## alpha-V2O5, (100)-oriented surface, 3.5 Å slab
HISS results
ionization potential (IP): 9.5 eV